{"compound": "a-Ga-Zn-O (cation ratio Ga:Zn = 1:2)", "system": "O atom (bonded to 1 Ga and 2 Zn; 3.57 Å from the defect) at an O vacancy holding two H (charge +2; as one H on metal and a hydroxyl; the missing O was bonded to 1 Ga and 3 Zn; nearest metals Ga at 1.7 Å, Zn at 2.3 Å, Zn at 2.8 Å, Zn at 3.0 Å and Zn at 3.4 Å)", "method": "r2SCAN", "remark": "not checked against measurements; a learned potential made the glass; without the cell's charged background, about 0.2 eV higher per unit of positive charge; with the core hole its sign may differ", "O 1s binding energy shift in the initial-state approximation, relative to the O mean in the pristine film [eV]": -0.15, "change in the atom's initial-state O 1s binding energy on introducing the defect [eV]": 0.31}
{"compound": "CH3 adsorbed on Al-terminated RuAl(100) precovered with 6.5 CH3 per nm²", "system": "lateral cell area: 1.07 nm²", "method": "rev-vdW-DF2", "remark": "the layer rearranges into a higher form than its reference, and a lower one may exist", "sum of net atomic Bader charges over the adsorbate [e]": -0.73, "work function shift upon adsorption [eV]": 0.13, "highest harmonic vibrational frequency of the adsorbate [cm⁻¹]": 3002}
{"compound": "ligand-exchange intermediate for PtHCl(CO)2(g) + SiH4(g) → PtH2(CO)2(g) + SiH3Cl(g)", "system": "singlet spin state, its reacting bonds limited to the old platinum–chlorine and the new platinum–hydrogen", "method": "PBE0-D3(BJ)//ωB97X-D3(BJ)", "remark": "not checked against measurements", "enthalpy change from the free reactants at 298 K [kJ/mol]": -2.3}
{"compound": "reaction Ru(cymene)(chd)* → Ru(cyclo[CH2CHCHCHCHCH])(cymene)* + H* on Ru(0001) precovered with 5.0 O per nm²", "system": "1.59 nm² cell, chd: 1,3-cyclohexadiene, cymene: p-cymene", "method": "harmonic transition-state theory on optB88-vdW//rev-vdW-DF2", "remark": "the same calculation in rev-vdW-DF2 missed its lab check on clean surfaces' barriers; may be too fast, as any rise to the separated fragments isn't counted", "log10 of the rate constant of the forward reaction in s⁻¹ at 200 °C": 3.9, "log10 of the rate constant of the forward reaction in s⁻¹ at 300 °C": 5.5, "log10 of the rate constant of the forward reaction in s⁻¹ at 400 °C": 6.7}
{"compound": "amorphous In-Ga-Zn oxide (In:Ga:Zn = 3:1:1)", "system": "Zn atom (bonded to 4 O; 3.06 Å from the defect) at an O vacancy with one H 3.6 Å away (charge -1; as H on metal; the missing O was bonded to 3 In; the metals nearest to the vacant site are Ga at 1.7 Å, In at 1.7 Å, In at 2.3 Å, In at 3.1 Å and In at 3.1 Å)", "method": "r2SCAN", "remark": "not checked against measurements; a learned potential made the glass; it may ionize in a larger cell; metals trap two of the electrons, and in HSE06 such forms are almost never as stable as charge +1; without the cell's charged background, about 0.2 eV higher per unit of positive charge; with the core hole its sign may differ", "Zn 1s binding energy shift in the initial-state approximation, relative to the Zn mean in the pristine film [eV]": -0.25, "change in the atom's initial-state Zn 1s binding energy on introducing the defect [eV]": 0.23}
{"compound": "orthorhombic dinickel silicide (Ni2Si)", "space_group": "Pnma", "system": "substitutional Mo on the Ni site, most favorable crystallographically distinct site, rich conditions limited only by the pure elements or spontaneous vacancies, no other intermetallics or compounds included", "method": "optB86b-vdW on r²SCAN geometries", "remark": "not checked against measurements", "Mo impurity formation energy in the Ni-rich limit, referenced to bulk Mo [eV]": 0.93, "Mo impurity formation energy in the Si-rich limit, referenced to bulk Mo [eV]": 0.12}
{"compound": "Ga-on-As substitution close to the interface of a pseudomorphic In0.5Ga0.5As layer on InP(001)", "system": "z = 3.8 Å into In0.5Ga0.5As, with z = 0 at interface 1, site surrounded by 2 Ga and 2 In nearest neighbours", "method": "r2SCAN", "remark": "one site in one model; shallow levels aren't counted", "charge state with the lowest formation energy at every Fermi level in the In0.5Ga0.5As gap [e]": 0.00}
{"compound": "titanium(III) nitride (TiN)", "space_group": "Fm-3m", "system": "ordered alloy with O on 1 of 8 N sites, neutral Ti8N7O cell of symmetry Fm-3m, in tension along [100], other stresses relaxed", "method": "r2SCAN", "strain energy at 1% tensile strain [meV atom⁻¹]": 1.5, "strain energy at 2.5% tensile strain [meV atom⁻¹]": 8.9, "strain energy at 5% tensile strain [meV atom⁻¹]": 31.6, "strain energy at 7.5% tensile strain [meV atom⁻¹]": 63.9, "strain energy at 10% tensile strain [meV atom⁻¹]": 102.7, "strain energy at 11.2% tensile strain [meV atom⁻¹]": 123.5}
{"compound": "HfO2", "system": "recoiling O atom, monoclinic baddeleyite structure, axes a < b < c, β = 99°, bonded to 3 Hf, 192-atom cell at 0 K, kicked along [-0.48 0.21 1], 46° from pointing at a bonded neighbour, on a line that passes 1.1 Å from the O atom 2.5 Å ahead, one trajectory after a recoil of 88.7 eV", "method": "RPBE on r²SCAN geometries", "remark": "not checked against measurements; the pseudopotentials are a few % off in the closest collision", "highest potential energy of any trajectory frame, referenced to the ideal crystal [eV]": 61.64}
{"compound": "rearranged form of amorphous Al2O3 with F", "system": "one impact of a neutral 25 eV Ar atom, incident along the normal, aimed at a point 0.1 Å from the highest Al atom, on a line that passes 0.84 Å from F 1.3 Å above the top and 0.10 Å from Al at the top, slab at 0 K", "method": "r²SCAN molecular dynamics", "remark": "one trajectory, not a mean; a learned potential made the glass", "maximum depth d_max of Ar below the topmost host atom (negative above it) [angstrom]": -1.19, "distance of closest approach between the projectile and any Al atom [angstrom]": 1.79, "distance of closest approach between the projectile and any F atom [angstrom]": 1.65, "distance of closest approach between the projectile and any O atom [angstrom]": 2.06, "highest single-atom aluminum recoil energy in the target [eV]": 3.23, "highest single-atom oxygen recoil energy in the target [eV]": 1.77}
{"compound": "(100)-oriented Si0.5Ge0.5 in the 2×1 dimer reconstruction with one chemisorbed Cl at every dimer atom", "system": "N atom (bonded to 2 C, and to Ge of the surface) of intact adsorbed pyridine, at a coverage of 0.82/nm²", "method": "r²SCAN on r²SCAN+rVV10 geometries", "remark": "one random arrangement of the alloy; a bond of the surface opens", "atoms-in-molecules (AIM) charge on N in the ground state [e]": -1.38}
{"compound": "combined attack of HF and H3O⁺ in water that cleaves the Mo–N bond of the oxidized molybdenum nitride surface model MoO2(OH)-NHMoO2OH", "system": "via initial addition of the incoming ligand to the metal, 1 M etchant as a preformed complex, 3 added explicit waters", "method": "ωB97M-V/SMD//B3LYP-D4", "remark": "this method missed its lab check; the change with temperature is unreliable; the metal has fewer neighbors than in many solids, so may react far more easily than its film; the metal may hold too few waters; ωB97M-V's barriers on metals are below measured ones; forms with a further bridge, which can be much lower, were left out", "largest free energy barrier at 80 °C measured from the reactants or any preceding minimum [kJ/mol]": 36.2, "log10 of the Eyring rate constant per bond (s⁻¹) at 80 °C and 1 M preassociated etchant": 7.5}
{"compound": "NiF2(110)", "system": "reaction Ni* + 2 F* + PMe3(g) → Ni vacancy + NiF2(PMe3)(g) at a top Ni atom (originally bonded to 5 F), 1.20 nm² cell", "method": "rev-vdW-DF2//r²SCAN+rVV10", "remark": "not checked against measurements; a structure isn't fully relaxed; another spin state is close in energy", "overall energy of reaction per atom etched [eV]": 2.26}
{"compound": "β-Si3N4(0001) with 6.0 NH2/nm² and 6.0 NH/nm²", "system": "band of the twist of CH2 bonded to C and Si (mixed with the rock of CH3 bonded to C; the lower in wavenumber of 2 such; one mode per cell) at the reacting site after the step N-H* + Si(nPr)Cl3 → N-Si(nPr)Cl2* + HCl, A_cell = 1.5 nm²", "method": "r²SCAN+rVV10", "remark": "not checked against measurements; the product may have lower forms", "integrated IR absorption intensity per cell, polarised along the surface normal [km/mol]": 5.1}
{"compound": "an α-In2Se3-type monolayer of AlInSe3 (Se-Al-Se-In-Se from the bottom)", "system": "the polar form is the one with its fourfold metal below, uniform polarization reversal at fixed lattice, starting with the fourfold metal below and sixfold above, s is the path length over all atoms", "method": "r²SCAN+rVV10", "remark": "not checked against measurements", "vertical position of the middle anion relative to the mean of the two metal heights (positive up) at s = 0.35 Å [angstrom]": 0.27, "vertical position of the middle anion relative to the mean of the two metal heights (positive up) at s = 0.71 Å [angstrom]": 0.24, "vertical position of the middle anion relative to the mean of the two metal heights (positive up) at s = 1.07 Å [angstrom]": 0.19, "vertical position of the middle anion relative to the mean of the two metal heights (positive up) at s = 1.43 Å [angstrom]": 0.13, "vertical position of the middle anion relative to the mean of the two metal heights (positive up) at s = 1.8 Å [angstrom]": 0.06, "vertical position of the middle anion relative to the mean of the two metal heights (positive up) at s = 2.16 Å [angstrom]": -0.02}
{"compound": "Lu-doped antipolar orthorhombic Pbca ZrO2 with 6.25% Lu on the cation sites and 1.56% charge-compensating O vacancies on the O sites", "system": "0% biaxial strain relative to the polar phase's (001) plane, lowest-energy orientation for this phase, one Zr30Lu2O63 SQS cell", "method": "r²SCAN+rVV10", "remark": "not checked against measurements", "energy relative to the polar orthorhombic Pca2_1 film [meV per formula unit]": -8.2}
{"compound": "β-Ga2O3", "space_group": "C2/m", "system": "Fe on Ga's site next to Mg on Ga's site, charge -1, spin 5/2, on the Ga site with 6 O at a mean 2.00 Å and the Ga site with 6 O at a mean 2.00 Å, about C1 symmetry, nucleus: Mg with 6 O at 2.00 to 2.14 Å, part of the defect, 3.01 Å from the atom with the most spin", "method": "HSE06", "remark": "the isotropic part lacks core polarization", "²⁵Mg isotropic hyperfine coupling constant [MHz]": -0.25, "anisotropic ²⁵Mg hyperfine coupling constant b (A∥ = a + 2b) [MHz]": -0.17}
{"compound": "aqueous GaCl2(H2O)-NHGa(OH)2(H2O) + F⁻ reaction (Ga–N cleavage, GaN cluster model)", "system": "3 additional explicit waters, etchant concentration 1 mol/L, via initial coordination of the entering group to the metal", "method": "PBE0-D3(BJ)/SMD//B3LYP-D4", "remark": "this method missed its lab check; the metal has fewer neighbors than in many solids, so may react far more easily than its film; the metal may hold too few waters; ωB97M-V's barriers on metals are below measured ones; forms with a further bridge, which can be much lower, were left out", "largest free energy barrier at 25 °C measured from the reactants or any preceding minimum [kJ/mol]": 57.0, "log10(k_Eyring/s⁻¹) per bond at 25 °C with 1 mol/L etchant": 2.8}
{"compound": "monoclinic zirconium(IV) oxide", "system": "substitutional F on the O site complexed with substitutional Nb on the Zr site, charge 0, spin 1, on the O site with 3 Zr at a mean 2.09 Å, about C1 symmetry, nucleus: Zr with 7 O at 2.06 to 2.27 Å, 3.38 Å from the atom with the most spin", "method": "DD-PBE0 on HSE06 geometries", "local spin population from Voronoi analysis [electrons]": 0.010}
{"compound": "cubic yttrium sesquioxide", "system": "substitutional F on the O site complexed with substitutional Si on the Y site, charge 0, C1 symmetry, local vibrational mode: the 2nd highest of 3", "method": "HSE06 at r²SCAN's lattice", "remark": "its lab check passed, but had no case like this", "harmonic vibrational frequency [cm⁻¹]": 759}
{"compound": "Ni at the Cu(111)/α-quartz SiO2(0001) coincidence interface with O-terminated SiO2", "system": "Cu replaced by a solute atom 1.1 Å from the interface, coverage one solute per 0.66 nm², 4 and 1 surface cells matched, relative rotation 0°, SiO2 strained 2.8% and 2.8%", "method": "r2SCAN", "remark": "not checked against measurements; an idealized interface, with no sites tried inside the SiO2", "E_seg vs. substitutional solute in bulk Cu (E_seg < 0: segregation favored) [eV]": 0.09}
{"compound": "bare Cu(100)", "system": "C atom (bonded to 3 H and C; one of 2 alike) of intact adsorbed iPrOH, coverage 0.99 per nm²", "method": "r²SCAN ΔSCF on r²SCAN+rVV10 geometries", "remark": "the hole is probably overscreened in this small cell", "binding energy of the C 1s photoemission line (zero at the Fermi level, calibrated using one measured line) [eV]": 285.66}
{"compound": "ZnInGaO4", "space_group": "R3m", "system": "Ce on Ga's site, ordered model, charge +1", "method": "HSE06", "remark": "its small supercell probably lowers the symmetry", "nearest-neighbor Ce–O distance (3 O atoms) [angstrom]": 2.12, "Ce–O bond-stretching force constant (3 nearest O neighbours) [eV/Å²]": 11.0, "d(Ce–O) for the 4th nearest O atom [angstrom]": 2.13, "Ce–O stretching force constant for the 4th nearest O atom [eV/Å²]": 9.0, "d(Ce–O) for the 5th nearest O atom [angstrom]": 2.14, "Ce–O stretching force constant for the 5th nearest O atom [eV/Å²]": 7.8}
{"compound": "reaction Rh(MeCp)(chd)* → Rh(MeCp)* + chd* on Rh(111) precovered with 10.2 H per nm²", "system": "1.57 nm² cell, chd: 1,3-cyclohexadiene", "method": "harmonic transition-state theory on r²SCAN+rVV10//rev-vdW-DF2", "remark": "the same calculation in rev-vdW-DF2 missed its lab check on clean surfaces' barriers; any barrier to entering the layer is left out; the saddle is mainly another motion than the bond's breaking; the slab's lower magnetic state isn't used; may be too fast, as any rise to the separated fragments isn't counted", "log10 of the reactive sticking coefficient at 300 °C, neglecting site blocking by the layer": -3.6}